Simulation summary

MoCp(NO) adsorbed on Mo(321) by rev-vdW-DF2 (remark: some starts fell apart, so it may be short-lived) → shortest adsorbate-surface Mo-Mo bond length 2.49 Å, d_min(C–Mo), adsorbate C to surface Mo 2.24 Å, d_min(H–Mo), adsorbate H to surface Mo 2.08 Å, d_min(N–Mo), adsorbate N to surface Mo 2.07 Å, d_min(O–Mo), adsorbate O to surface Mo 2.00 Å, length of the longest Mo-C bond within the adsorbed species 2.33 Å
Mo(NH₂)(HF)F₂/β-Mo₂N(001) (mixed Mo/N termination) by rev-vdW-DF2 (remark: some starts fell apart, so it may be short-lived) → shortest adsorbate-surface Mo-Mo bond length 2.32 Å, d_min(F–Mo), adsorbate F to surface Mo 2.05 Å, d_min(N–Mo), adsorbate N to surface Mo 2.14 Å, length of the longest Mo-F bond within the adsorbed species 2.38 Å, internal F-H bond length of the adsorbate 0.96 Å, internal Mo-N bond length of the adsorbate 2.08 Å